Simulation summary

[r2SCAN+D3(BJ)] C₄H₁₂Br₄FeAs (space group F4̄3m): V/N = 15.2 Å^3/atom
[WC] NbMnSb (space group P4/nmm): DOS within ~0.2 eV of E_F = 0.838 states/eV per atom